Computed values

one Ti atom on free-standing monolayer 1T-HfS2 with one S vacancy in the upper face, where it lands from below by r2SCAN+rVV10 (remark: this method missed its lab check) → z (mid-plane of the sheet = 0) -2.02 Å
low-density a-InGaZnO$_{4}$ model with ρ = 5.53 g·cm⁻³, In atom (bonded to 6 O; to 5 O without the defect; 3.78 Å from the defect) at interstitial H (charge -1; as H on metal; nearest metals Ga at 1.7 Å, Zn at 1.8 Å, Zn at 2.1 Å, Zn at 3.3 Å and Ga at 3.7 Å) by HSE06 on r2SCAN geometries (remark: such values missed their lab check, which had only other elements; a learned potential made the glass; usually not the lowest form at this charge; includes a lasting rearrangement of the glass) → ¹¹⁵In quadrupolar coupling constant C_Q 358 MHz
Ti(CH3CH(CH3)OH)(CH3CH(CH3)O)(NH2) adsorbed on N/Ti-terminated TiN(100) by r2SCAN+rVV10//rev-vdW-DF2 (remark: the same calculation in rev-vdW-DF2 missed its lab check) → ΔE$_{form}$, energy zero set by solid Ti and CH$_{4}$, H$_{2}$O, NH$_{3}$ and H$_{2}$ gases 0.78 eV
the intermediate in the aqueous cleavage of the Si-H bond of Si(OSiH3)3-H (a cluster model of silicon's native oxide) by water (helped by NH3), 3 further explicit waters, etchant at 1 mol/L, associative path; at this point: adduct by B3LYP-D4/C-PCM → distance between the central Si and the leaving H 1.487 Å
gas-phase reaction Sn(OiPr)4 + H2O → Sn(OH)(OiPr)3 + iPrOH by PBE0-D3(BJ) (remark: not checked against measurements) → reaction enthalpy at 298 K 6.8 kJ/mol, entropy of reaction at 298 K and 1 bar 58 J/(mol K)
a single Sn adatom on hydroxylated α-Al2O3(0001), with 15.3 bridging OH per nm², unreacted with the surface by r2SCAN+rVV10 (remark: this method missed its lab check) → binding energy relative to the free atom (positive = bound) 1.37 eV
single Fe atom on Se-deficient freestanding monolayer 1T-PtSe$_{2}$, one Se atom removed from the top surface by rev-vdW-DF2 on r2SCAN+rVV10 geometries (remark: the same calculation in r2SCAN+rVV10 missed its lab check; an electronic state is unsure) → energy of the transition state for crossing the sheet, with the free atom as zero -2.62 eV, energy relative to an adatom on the pristine sheet at the transition state for passing through -0.39 eV
pair of neutral Al and Ga atoms in vacuum, lowest electronic state found, head-on collision, vs. center-of-mass energy by scalar-relativistic MP2 (remark: not checked against measurements) → internuclear separation at closest approach for E = 1000 eV 0.4616 Å, internuclear separation at closest approach for E = 3000 eV 0.3071 Å